Q: What does r²SCAN give for a pair made of a carbon substitutional on silicon and a carbon substitutional on nitrogen in β-silicon nitride (most stable geometry for each charge state) (remark: not checked against measurements)?
A: The lowest principal value of the elastic dipole tensor for q = -3, EF = E_VBM (positive = expansive) is -1.3 eV, the intermediate principal value of the elastic dipole tensor (positive = expansive) for charge state -3, Fermi level at the VBM is 11.8 eV and the highest principal component of the elastic dipole tensor, P_max (charge state -3, Fermi level at the valence band maximum, positive for expansion of the host) is 14.7 eV.

Q: What does HSE06 give for La on Al's site next to Mg on Al's site in alpha-Al2O3 (R-3c) (in its lowest form at each charge) (remark: the supercell may bias an open shell's anisotropy; not checked against measurements)?
A: The minimum principal component of the elastic dipole tensor for q = 0 (positive = expansive) is 25.4 eV, the second-largest principal component of the elastic dipole tensor for charge state 0 (positive if the defect expands the lattice) is 35.9 eV and the elastic dipole tensor, max. principal value (q = 0, > 0 for expansion) is 42.8 eV.

Q: What does r²SCAN give for a pair made of a niobium substitutional on zirconium and a carbon substitutional on oxygen in monoclinic zirconia (most stable geometry for each charge state) (remark: not checked against measurements)?
A: The lowest principal value of the elastic dipole tensor for q = -1, EF = E_VBM (positive = expansive) is -1.1 eV, the intermediate principal value of the elastic dipole tensor (positive = expansive) for charge state -1, Fermi level at the VBM is 1.4 eV and the highest principal component of the elastic dipole tensor, P_max (charge state -1, Fermi level at the valence band maximum, positive for expansion of the host) is 5.0 eV.

Task: estimate the DD-r2SCAN result for a pair made of silicon on the carbon site and silicon on the carbon site in 4H-silicon carbide (most stable geometry for each charge state) (remark: not checked against measurements).
Answer: minimum principal component of the elastic dipole tensor for q = 0 (positive = expansive) 41.4 eV, second-largest principal component of the elastic dipole tensor for charge state 0 (positive if the defect expands the lattice) 46.8 eV and elastic dipole tensor, max. principal value (q = 0, > 0 for expansion) 47.9 eV